Calculated properties

Formula  Symmetry  System  Theory  CBM depth below vacuum [eV]
monoclinic Cu<sub>2</sub>In<sub>2</sub>SSe<sub>3</sub> (110) surface  C2  Cu termination above Se, from the bulk band edges  HSE06  4.69
K2Ni(SO4)2·6H2O  P21/c  (001) surface, ending in H over half a plane of H, OH, 2 O, KH and SO2H, from the bulk band edges  r2SCAN+U  1.63
karrooite (magnesium dititanate)  Cmcm  (100) facet, MgTi<sub>2</sub>O<sub>5</sub> termination above MgTi<sub>2</sub>O<sub>5</sub>, from the bulk band edges  HSE06  3.23
orthorhombic AsScSe (001) surface  Pnma  Sc termination above Se, from the bulk band edges  r2SCAN  4.91